Calculated properties

Within r2SCAN on r2SCAN+rVV10 geometries, a surface O atom (bonded to 2 Si, and to Hf of the adsorbate; 0.7 Å below the adsorbate-free surface's top heavy atom) beside intact adsorbed Hf(MeCp)2Me(OMe) on dried amorphous SiO2, with strained, exposed Si and 1.4 free OH per nm² (coverage 0.69 per nm²) (remark: one small patch, and a learned potential made the glass; the surface is metastable, as it has a lower form) is found to have a Bader effective charge of oxygen in the ground state of -1.56 e and a Q_Bader of O (final state, incl. core-hole charge) of -0.91 e.

The etch step (*Si)2(*SiH)GeH + HCl(g) → (*Si)(*SiH)GeHCl + *SiH (HCl breaking the Ge-Si back bond) on Si0.5Ge0.5(100) 2×1 with a single H bonded to each dimer atom (initial first coordination shell of one Ge: H at 1.54 Å and Si at 2.40, 2.41, 2.44 Å, in-plane cell area 1.22 nm²) was studied in ωB97M-V//r2SCAN+rVV10 (remark: not checked against measurements; one random arrangement of the alloy), where its E_ads before reaction (negative = bound) equals -0.21 eV and its reaction energy from the separated reactants to the product, at the best site found equals 0.01 eV.

Within r2SCAN+rVV10//rev-vdW-DF2, the reaction Ru(PhEt)* → Ru(cyclo[C(CHCH3)CHCHCHCHCH])* + H* on Ru(0001) (PhEt: ethylbenzene) (remark: this method puts whole depositions too far uphill) is found to have a reaction energy E_rxn, non-interacting separate adsorbates of -0.71 eV.

Within r2SCAN, a Ga atom (neighbours O at 1.80, 1.81, 1.87 and 1.91 Å; nearest metal Zn at 2.81 Å; 4.84 Å from the defect) at an O vacancy holding one H (charge 0; as H on metal; the missing O was bonded to 1 In, 1 Ga and 1 Zn; nearest metals Zn at 2.1 Å, Ga at 2.2 Å, In at 2.3 Å, Zn at 2.8 Å and In at 3.0 Å) in amorphous InGaZnO4 with a low mass density of 5.24 g cm⁻³ (remark: a learned potential made the glass; this form is never the stable one in HSE06) is found to have a spin-up minus spin-down s-electron count in the atomic PAW sphere of 0.003 electrons, a p-orbital spin population in the atom's PAW sphere of 0.004 electrons and a d spin density integrated over the atom's PAW sphere of 0.001 electrons.